DFT results

compound  case  theory  remark  log10 of the uptake rate ratio of Ru(0001) to TiO2 at 150 °C  log10 of the uptake rate ratio of Ru(0001) to TiO2 at 250 °C  log10 of the uptake rate ratio of Ru(0001) to TiO2 at 350 °C
pristine Ru(0001) compared to a-TiO2 with a surface OH density of 4.1 per nm²  initial uptake of bis(2,4-dimethylpentadienyl)ruthenium with no inhibitor, precursor pressure at the surface 10 Pa  transition-state theory on optB88-vdW//r2SCAN+rVV10 (no better than guessing on published processes)  r2SCAN+rVV10 missed its lab check on sticking probabilities; first steps on ideal surfaces, not a film's selectivity; one patch of a glass that a learned potential made; this approach missed its lab check on selectivity; uptake on Ru(0001) may be too high; uptake on TiO2 may be too high  0.1  0.1  0.1